Formula & Case & Method & Remark & Result \\
\hline
*HCO → *CH + *O on NiAl(100) (Al-terminated) & - & optB88-vdW//rev-vdW-DF2 & not checked against measurements & energy of reaction with all species adsorbed separately -1.11 eV \\
surface reaction CH$_{3}$OH_ads → CH$_{2}$OH_ads + H_ads on Rh(111) with 11.9 × 10¹⁴ cm⁻² of preadsorbed O & 1.01 nm² of surface per periodic cell & RPBE//rev-vdW-DF2 & not checked against measurements; the layer rearranges into a higher form than its reference, and a lower one may exist & energy of reaction with all species adsorbed separately 0.94 eV \\
surface reaction CH$_{3}$OH_ads → CH$_{3}$O_ads + H_ads on Ir(211) with 12.8 × 10¹⁴ cm⁻² of preadsorbed F & 1.09 nm² of surface per periodic cell & rev-vdW-DF2 & not checked against measurements; the layer rearranges into a higher form than its reference, and a lower one may exist & energy of reaction with all species adsorbed separately 1.22 eV \\
AlN(10$\bar{1}$0) surface with one NH$_{2}$ on every surface Al atom and one H on every surface N atom & etch step *Al + *NH + HF(g) + HF(g) → *Al-F + *NH-H + HF(g) (HF splitting its H-F bond over Al and NH, with a second HF as the proton's relay), computational cell spanning 0.93 nm² in the surface plane & RPBE//r²SCAN+rVV10 & not checked against measurements; other bonds change too & overall reaction energy (isolated reactants to isolated products) -0.12 eV; ΔE$_{rxn}$ from isolated reactants to adsorbed products (before desorption) -0.66 eV; desorption energy of the gas-phase product 0.54 eV \\